Calculated properties

Calculations on LuYO3 [C2] with r²SCAN shifted to the HSE06 gap yield a photon energy at which the direct absorption coefficient reaches 1 μm⁻¹ of 5.62 eV, a calculated blueshift of the absorption onset from the bandgap of 0.05 eV, a photon energy at which the direct absorption coefficient reaches 10 μm⁻¹ of 6.53 eV, a direct optical absorption coefficient α at λ = 589 nm of 0.00 per μm and a maximum theoretical PV efficiency for a 0.5-micrometer-thick absorber (direct absorption only) of 0.0 %.
Calculations on Cl8Co2CrTl [R-3] with r²SCAN+U+rVV10 shifted to the HSE06 gap yield a photon energy at which the direct absorption coefficient reaches 1 μm⁻¹ of 2.97 eV, a calculated blueshift of the absorption onset from the bandgap of 0.07 eV, a photon energy at which the direct absorption coefficient reaches 10 μm⁻¹ of 3.10 eV, a direct optical absorption coefficient α at λ = 589 nm of 0.00 per μm and a maximum theoretical PV efficiency for a 0.5-micrometer-thick absorber (direct absorption only) of 4.8 %.
With r²SCAN shifted to the HSE06 gap + spin-orbit coupling, we obtain for Cl4LiNa2Tl [Cmcm] a photon energy at which the direct absorption coefficient reaches 1 μm⁻¹ of 5.19 eV, a calculated blueshift of the absorption onset from the bandgap of 0.34 eV, a photon energy at which the direct absorption coefficient reaches 10 μm⁻¹ of 5.22 eV, a direct optical absorption coefficient α at λ = 589 nm of 0.00 per μm and a maximum theoretical PV efficiency for a 0.5-micrometer-thick absorber (direct absorption only) of 0.0 %.
With r²SCAN shifted to the HSE06 gap, we obtain for AuNa5O2Se [P4/mmm] a photon energy at which the direct absorption coefficient reaches 1 μm⁻¹ of 3.39 eV, a calculated blueshift of the absorption onset from the bandgap of 0.56 eV, a photon energy at which the direct absorption coefficient reaches 10 μm⁻¹ of 3.90 eV, a direct optical absorption coefficient α at λ = 589 nm of 0.00 per μm and a maximum theoretical PV efficiency for a 0.5-micrometer-thick absorber (direct absorption only) of 1.7 %.